{"formula": "clean Cu(111) surface", "case": "inhibitor layer of methanethiol (bound by MeSH → CH3S* + ½ H2), cell footprint 1.48 nm²", "xc": "rev-vdW-DF2//r2SCAN+rVV10", "remark": "r2SCAN+rVV10 missed its lab check on layers' densities and losses", "reaction energy per additional molecule on increasing the coverage from 4 to 4.7 nm⁻² [eV]": -1.00, "reaction energy per additional molecule on increasing the coverage from 4.7 to 5.4 nm⁻² [eV]": -1.02, "reaction energy per additional molecule on increasing the coverage from 5.4 to 6.1 nm⁻² [eV]": -1.03, "reaction energy per additional molecule on increasing the coverage from 6.1 to 6.7 nm⁻² [eV]": 0.38}
{"formula": "bare W(110)", "case": "inhibitor layer of dichlorodimethylsilane (bound by SiMe2Cl2 → SiC2H6* + 2 Cl*), 1.48 nm² cell", "xc": "r2SCAN+rVV10", "remark": "this method missed its lab check on layers' densities and losses; its electronic state is in doubt", "reaction energy per additional molecule on increasing the coverage from 0 to 0.7 nm⁻² [eV]": -3.56, "reaction energy per additional molecule on increasing the coverage from 0.7 to 1.3 nm⁻² [eV]": -3.63, "reaction energy per additional molecule on increasing the coverage from 1.3 to 2 nm⁻² [eV]": -3.19, "reaction energy per additional molecule on increasing the coverage from 2 to 2.7 nm⁻² [eV]": -0.88}
{"formula": "clean Mo(110) surface", "case": "inhibitor layer of benzoic acid (bound by PhCOOH → C7H5O2* + ½ H2), cell footprint 1.54 nm²", "xc": "rev-vdW-DF2//r2SCAN+rVV10", "remark": "r2SCAN+rVV10 missed its lab check on layers' densities and losses", "reaction energy per additional molecule on increasing the coverage from 0 to 0.7 nm⁻² [eV]": -4.42, "reaction energy per additional molecule on increasing the coverage from 0.7 to 1.3 nm⁻² [eV]": -4.15, "reaction energy per additional molecule on increasing the coverage from 1.3 to 2 nm⁻² [eV]": -4.32, "reaction energy per additional molecule on increasing the coverage from 2 to 2.6 nm⁻² [eV]": -1.59}
{"formula": "a-HfO2 with an OH site density of 6.7 sites/nm²", "case": "inhibitor layer of trimethoxy(phenyl)silane (bound by SiPh(OMe)3 + H* → SiC8H11O2* + CH4O), cell footprint 1.19 nm²", "xc": "rev-vdW-DF2//r2SCAN+rVV10", "remark": "r2SCAN+rVV10 missed its lab check on layers' densities and losses; one patch of a glass that a learned potential made; sensitive to the site", "reaction energy per additional molecule on increasing the coverage from 0 to 0.8 nm⁻² [eV]": -1.01, "reaction energy per additional molecule on increasing the coverage from 0.8 to 1.7 nm⁻² [eV]": -0.84, "reaction energy per additional molecule on increasing the coverage from 1.7 to 2.5 nm⁻² [eV]": -0.36, "reaction energy per additional molecule on increasing the coverage from 2.5 to 3.3 nm⁻² [eV]": 0.91}
{"formula": "bare Ru(0001)", "case": "ordered monolayer of the thiol C2H6S (R-SH → RS* + ½ H2, R = ethyl)", "xc": "r2SCAN+rVV10 on rev-vdW-DF2 geometries", "remark": "not checked against measurements; a small difference, which magnifies errors", "incremental reaction energy per added molecule (3.97 → 4.54 nm⁻², negative if exothermic) [eV]": -2.6, "incremental reaction energy per added molecule (4.54 → 5.29 nm⁻², negative if exothermic) [eV]": -2.0}
{"formula": "(0001)-oriented α-Al2O3 with a hydroxylated surface (15.3 bridging OH sites/nm²)", "case": "ordered monolayer of the silanetriol C8H20O3Si (O-H* + R-Si(OH)3 → O-Si(OH)2R* + H2O, R = octyl)", "xc": "BEEF-vdW on rev-vdW-DF2 geometries", "remark": "not checked against measurements; the silanes aren't cross-linked; a small difference, which magnifies errors", "incremental reaction energy per added molecule (3.41 → 5.11 nm⁻², negative if exothermic) [eV]": 1.0}
{"formula": "α-cristobalite SiO2(101) with 4.9 single silanols per nm²", "case": "ordered monolayer of the silanetriol C2H8O3Si (O-H* + R-Si(OH)3 → O-Si(OH)2R* + H2O, R = ethyl)", "xc": "r2SCAN+rVV10 on rev-vdW-DF2 geometries", "remark": "not checked against measurements; the silanes aren't cross-linked; a small difference, which magnifies errors", "incremental reaction energy per added molecule (2.45 → 4.90 nm⁻², negative if exothermic) [eV]": -0.7}
{"formula": "bare Co(0001)", "case": "ordered monolayer of the amine C4H11N (R-NH2 → RNH2*, R = butyl)", "xc": "rev-vdW-DF2", "remark": "not checked against measurements; a small difference, which magnifies errors", "incremental reaction energy per added molecule (3.81 → 4.76 nm⁻², negative if exothermic) [eV]": -0.9, "incremental reaction energy per added molecule (4.76 → 5.44 nm⁻², negative if exothermic) [eV]": -0.4}
{"formula": "a-Si3N4 with 4.3 NH2/nm² and 4.3 NH/nm²", "case": "inhibitor layer of 2,2,6,6-tetramethyl-3,5-heptanedione (enol) (bound by Hthd + NH2* → C11H19O2* + NH3), cell footprint 1.16 nm²", "xc": "rev-vdW-DF2//r2SCAN+rVV10", "remark": "r2SCAN+rVV10 missed its lab check on layers' densities and losses; one patch of a glass that a learned potential made; the slab has a lower form; this layer may not form", "reaction energy per additional molecule on increasing the coverage from 0 to 0.9 nm⁻² [eV]": -0.41, "reaction energy per additional molecule on increasing the coverage from 0.9 to 1.7 nm⁻² [eV]": -0.36, "reaction energy per additional molecule on increasing the coverage from 1.7 to 2.6 nm⁻² [eV]": 3.78}
{"formula": "clean TiN(100) surface", "case": "ordered monolayer of the thiol C6H6S (R-SH → RS* + ½ H2, R = phenyl)", "xc": "optB88-vdW on rev-vdW-DF2 geometries", "remark": "not checked against measurements; a small difference, which magnifies errors", "incremental reaction energy per added molecule (3.20 → 3.74 nm⁻², negative if exothermic) [eV]": -1.3, "incremental reaction energy per added molecule (3.74 → 4.48 nm⁻², negative if exothermic) [eV]": -0.6}